DFT results

| Compound | Symmetry | Case | Functional | Remark | Result | observed |
|---|---|---|---|---|---|---|
| monoclinic TaZr5Sb2 | C2/c | neutral Ta-on-Zr antisite (6-fold site), 32-atom supercell | r²SCAN+SOC | - | density of states within about 0.4 eV of the Fermi level 0.760 states/eV per atom | - |
| rhombohedral Co7Mo2WNb3 | R3m | substitutional Ag on the Mo site (8-fold site), 1-in-8 replacement | r2SCAN | doubtful: the average over energy may be far from the value at the Fermi level itself, and can even change the other way | density of states within about 0.4 eV of the Fermi level 1.071 states/eV per atom | - |
| monoclinic AuK5Cl4(010) surface | C2/m | t_film = 4.4 Å | optPBE-vdW | - | electron affinity 1.98 eV | - |
| monoclinic AgTa8 | C2/m | - | EAM (force field) | - | volume 18.1 Å³ per atom | - |
| V6Cr5Al | Immm | - | PBEsol | - | bulk modulus 222 GPa | - |
| stannite SnCdCu2Se4 | - | substitutional P on the Cu site, x_P = 12.5% | HSE06 | - | computed widest gap near the Fermi level 0.439 eV; computed gap between filled and empty levels 0.439 eV | undoped SnCdCu2Se4 (stannite, I-42m): band gap 0.9 eV (298 K) |
| orthorhombic HgCd3Te4 | Amm2 | substitutional Ag on the Hg site, 1-in-4 replacement | PET-OMAD-S (machine-learned potential) | - | substitution energy 0.47 eV | - |
| orthorhombic AlGa5Mg6 | Immm | - | MACE-MPA-0 (machine-learned potential) | - | shear modulus (Hill average) 18.47 GPa; Young's modulus (Hill average) 48.58 GPa; Poisson's ratio (Hill average) 0.315; longitudinal speed of sound in a polycrystal 4.282 km/s; transverse speed of sound in a polycrystal 2.226 km/s; elastic Debye temperature 276.2 K | - |
| Ag8Zn2Ga | - | (001) film, about 12 Å thick (on the ordered crystal's own axes) | HSE06 | - | computed band gap 0.00 eV | - |
| orthorhombic AlTi3O | Cmcm | neutral Ti vacancy (15-fold site), 30-atom supercell | HSE06 | - | density of states within about 0.4 eV of the Fermi level 0.423 states/eV per atom | - |
| Cd3Zn3S2Se4 | Pm | neutral H interstitial, 24-atom cell | HSE06 | doubtful: the k-mesh, or the interpolation on it, may be too coarse | computed widest gap near the Fermi level 1.703 eV | - |
| RuCo2Ni | P-6m2 | (11-20) surface, 6.4 Å film | PBEsol | - | work function 4.58 eV | - |
| cubic AlRuVTa(110) surface | F-43m | t_film = 8.7 Å | v2-sregTM | - | net moment 0.54 μB per atom | - |
| Zn3Se2Te | Cc | (010) surface, 6.1 Å film | LDA | - | computed smallest direct gap 1.871 eV | - |
| μ-Fe7Ta6(10-11) surface | - | t_film = 12.3 Å | optPBE-vdW | - | density of states within about 0.2 eV of the Fermi level 1.282 states/eV per atom; spin polarisation near the Fermi level -14.92 %; largest spin moment on one atom 2.450 μB | - |
| Cs2Al2P2S | C2/m | (010) surface, 7.9 Å film | WC | - | ionization potential 3.90 eV | - |
| cubic ZnRhSc2 | Fm-3m | - | r²SCAN+rVV10 | - | energy of formation -0.71 eV per atom | - |
| orthorhombic GaInN2 | Amm2 | neutral Ga vacancy (site 2 of 2), 32-atom supercell | TASK | - | net spin moment of the cell 3 μB; largest spin moment on one atom 0.652 μB | - |
| rhombohedral AlPd2Sr | R-3m | substitutional La on the Sr site, 1-in-8 replacement | PBEsol | - | density of states within about 0.4 eV of the Fermi level 0.456 states/eV per atom | - |
| β-MoSi2 | P6222 | substitutional Na on the Si site, 1-in-18 replacement | rev-vdW-DF2 | doubtful: it includes the strain energy of another functional's geometry | substitution energy 2.54 eV | - |
| triclinic Pt5Se6Te4 | P-1 | substitutional As on the Se site (site 2 of 3), 1-in-12 replacement | BEEF-vdW | doubtful: it includes the strain energy of another functional's geometry | substitution energy 0.11 eV | - |
| LaGd3Cd12 | P-6m2 | - | PBEsol | - | volume 23.4 Å³ per atom | - |
| orthorhombic Hg4CdSSe4(010) surface | Imm2 | t_film = 8.6 Å | r2SCAN | - | mean distance to the nearest neighbour 2.571 Å; distance between the film's outermost nuclei 7.159 Å; shortest distance between two atoms 2.484 Å | - |
| YAg7Al5 | C2 | Ge substituting for Al (next to 6 Ag and 4 Al), 1 in 10 | HSE06 | - | substitution energy 0.59 eV | - |
| monoclinic AlSc2Ca2Se6 | C2/m | - | PET-MAD-S 1.6 (machine-learned potential) | - | bulk modulus 50 GPa | - |
| monoclinic TiHf3S2Se6 | C2/m | neutral S vacancy, 36-atom supercell | HSE06+D3(BJ) | - | computed widest gap near the Fermi level 1.009 eV; computed gap between filled and empty levels 0.000 eV | - |
| trigonal SnInPd4Ca2 | P-3m1 | - | PBEsol | - | elastic constant C33 94.88 GPa; elastic constant C44 29.48 GPa; Poisson's ratio (Hill average) 0.318; longitudinal speed of sound in a polycrystal 4.012 km/s; transverse speed of sound in a polycrystal 2.071 km/s; elastic Debye temperature 254.1 K | - |
| monoclinic HfO2(001) surface | C2/m | t_film = 8.1 Å | WC | - | ionization potential 8.12 eV | - |
| 1T-NbS2 | - | substitutional Pt on the Nb site, 1-in-9 replacement | rev-vdW-DF2 | doubtful: it includes the strain energy of another functional's geometry | substitution energy 2.88 eV | - |
| Rh3Pt | P63/mmc | - | r2SCAN | - | lattice constant a 5.422 Å; lattice constant c 4.451 Å; density 14.77 g/cm³; mean distance to the nearest neighbour 2.697 Å; shortest distance between two atoms 2.692 Å | - |
| Co3Si | P63/mmc | - | vdW-DF3-opt2 | - | density of states within about 0.4 eV of the Fermi level 1.276 states/eV per atom | - |
| orthorhombic MgCa2PAs(100) surface | Cmc21 | t_film = 8.4 Å | r²SCAN+rVV10 | - | surface energy 1.21 J/m² | - |